Calculated properties

Cs2ZnTiTe4 (I-42m, No. 121) by GW (G₀W₀@PBE) => theoretical lowest direct band-gap energy E_dir 2.782 eV
Y4S4TeSe (C2/m, No. 12) by HISS+SOC => theoretical lowest direct band-gap energy E_dir 3.130 eV
Ge2ZrTiO8 (Cmm2, No. 35), fixed Hf2ZrTiO8 cell by DFT-LDA => theoretical lowest direct band-gap energy E_dir 1.452 eV
NaY2AgSe4 (P2/m, No. 10), under uniaxial strain of -3% in the [010] direction by hybrid DFT (HSE06) => theoretical lowest direct band-gap energy E_dir 2.592 eV, energy relative to the unstrained structure 6.035 meV/atom, σ_uniaxial (tensile > 0) -2.605 GPa
stannite-type Cu2HgSnSe4, under uniaxial strain of +0.5% in the [110] direction by hybrid DFT (HSE06) => theoretical lowest direct band-gap energy E_dir 0.308 eV; vs experiment: unstrained Cu2HgSnSe4 (tetragonal, I-42m): band gap 0.17 eV
ordered CdS0.5Te0.5 (I-42d, No. 122) by DD-r2SCANH => theoretical lowest direct band-gap energy E_dir 1.930 eV
In2BP3 (I-4m2), -3.6% biaxial strain in the (001) plane by hybrid DFT (HSE06) => theoretical lowest direct band-gap energy E_dir 0.956 eV
BaMgPH (P6_3mc, No. 186), ε_biax = -3% in the (0001) plane, all other strains zero by DD-RSH-CAM => theoretical lowest direct band-gap energy E_dir 2.603 eV
Sc2InAlN4 (P3m1, No. 156) by DFT (r2SCAN) => theoretical lowest direct band-gap energy E_dir 2.111 eV
Cd3Zn2Se4Te (Cm, No. 8), pressure: 6 GPa by GLLB-SC => theoretical lowest direct band-gap energy E_dir 1.566 eV
BaO (barium oxide) (P6_3/mmc, No. 194) by TPSS => theoretical lowest direct band-gap energy E_dir 2.654 eV; vs experiment: BaO (NaCl type, Fm-3m): smallest direct gap 3.98 eV (single crystal, 2 K, direct gap at X point)
CdZnSi2SbP3 (P1, No. 1), pressure: 8 GPa by hybrid DFT (HSE06) => theoretical lowest direct band-gap energy E_dir 1.445 eV
Na3H2F (Immm, No. 71) by PBE0-1/3+SOC => theoretical lowest direct band-gap energy E_dir 7.637 eV, G_VRH 24.25 GPa, Young's modulus (Voigt–Reuss–Hill average) 57.76 GPa, Hill-averaged Poisson ratio 0.191, longitudinal sound velocity vl (polycrystalline) 5.804 km s⁻¹, isotropic aggregate VS 3.587 km s⁻¹
Zr3Pd4As4 (I-42m, No. 121), fixed Zr3Pd4Sb4 cell by hybrid DFT (HSE06) => theoretical lowest direct band-gap energy E_dir 1.160 eV
WN2 (tungsten dinitride) (P-6m2, No. 187) by N12-SX => theoretical lowest direct band-gap energy E_dir 2.144 eV
Ga2Se3 (gallium(III) selenide) (I4_1md, No. 109) by evGW0@r2SCAN => theoretical lowest direct band-gap energy E_dir 3.343 eV; vs experiment: Ga2Se3 (α, sphalerite, F-43m): smallest direct gap 2.1 eV